First-principles data

[r²SCAN] Sr2Al2Si (C2/m): Im ε_inter at ħω = 0.5 eV = 25, Im ε_inter at ħω = 0.75 eV = 20, Im ε_inter at ħω = 1 eV = 17, Im ε_inter at ħω = 1.25 eV = 17, Im ε_inter at ħω = 1.5 eV = 15, Im ε_inter at ħω = 2 eV = 16
[r²SCAN] Sr3Au4Zn2In2 (P-3m1): Im ε_inter at ħω = 3 eV = 10, Im ε_inter at ħω = 5 eV = 4.7